Calculated properties

B₆ScV₂ in P6/mmm | PBEsol+DMFT | theoretical band gap: 0.0 eV
CuAu-I-type MnPd | HISS | theoretical band gap: 0.0 eV